When CsTmSiS4 (010) (space group #19) (outermost layer a half layer of S, subsurface S, from the bulk band edges) is calculated with HSE06 (remark: 4f levels left out), the E_vac − E_CBM is 2.63 eV.
We ran HSE06 on the (110) surface of RhSbS (space group P213) (ending in S over Rh, from the bulk band edges) and found that its E_vac − E_CBM is 4.00 eV.
We ran r²SCAN+rVV10 on the (0001) surface of chromium disulfide (CrS2) (space group #160) (outermost layer S, subsurface Cr, from the bulk band edges) and found that its E_vac − E_CBM is 5.66 eV.
When the (101) surface of strontium chromium fluoride SrCrF4 (space group #140) (outermost layer F, subsurface Sr, from the bulk band edges) is calculated with HSE06, the E_vac − E_CBM is 0.29 eV.
When the (10-10) surface of bismuth titanium tantalum oxide BiTiTaO6 (space group #163) (outermost layer Ti (out of TiTa), subsurface a half layer of O, a half layer of O, Ta (out of TiTa) and Bi2O4, from the bulk band edges) is calculated with r²SCAN, the E_vac − E_CBM is 3.40 eV.
We ran r²SCAN on Al2(CN2)3 (01-12) (space group #167) (outermost layer N, subsurface C, from the bulk band edges) and found that its E_vac − E_CBM is 3.70 eV.
We ran HSE06 on the (001) surface of BaCr(PO4)2 (space group C2/m) (ending in half a plane of Ba over O, from the bulk band edges) and found that its E_vac − E_CBM is 2.90 eV.
When the (110) surface of nantokite (copper monochloride) (outermost layer a half layer of CuCl, subsurface CuCl, from the bulk band edges) is calculated with HSE06, the E_vac − E_CBM is 3.80 eV.
When the (001) surface of ZrGeO4 (space group I41/a) (ending in 2 O over ZrGe, from the bulk band edges) is calculated with r²SCAN, the E_vac − E_CBM is 3.36 eV.
When the (001) surface of MgZnSe2 (space group P-4m2) (ending in half a plane of Zn over Se, from the bulk band edges) is calculated with r²SCAN+rVV10, the E_vac − E_CBM is 3.72 eV.
We ran r²SCAN on the (001) surface of dibismuth trisulfate (Bi2(SO4)3) (space group #15) (outermost layer Bi, subsurface O, from the bulk band edges) and found that its E_vac − E_CBM is 2.34 eV.
We ran r²SCAN on the (0001) surface of barium iron nitride Ba3FeN3 (space group #176) (outermost layer Ba3FeN3, subsurface Ba3FeN3, from the bulk band edges) and found that its E_vac − E_CBM is 1.87 eV.
We ran r²SCAN+rVV10 on the (001) surface of C2H4LiO5P (space group P21/c) (ending in H over LiO, from the bulk band edges) and found that its E_vac − E_CBM is 1.54 eV.
We ran HSE06 on ordered GaSb0.5P0.5 (101) (space group #122) (outermost layer a half layer of Sb, subsurface Ga, from the bulk band edges) and found that its E_vac − E_CBM is 3.24 eV.
When the (010) surface of stannous sulfide (SnS) (space group #36) (outermost layer Sn, subsurface S, from the bulk band edges) is calculated with r²SCAN+rVV10, the E_vac − E_CBM is 3.62 eV. Experiment gives SnS (Pnma) an electron affinity of 3.65 eV (single crystal, 300 K, XPS and IPES).
When Co2V2O5(SeO3)2 (001) (space group #11) (outermost layer 2 O, subsurface Se, from the bulk band edges) is calculated with r²SCAN+U, the E_vac − E_CBM is 4.11 eV.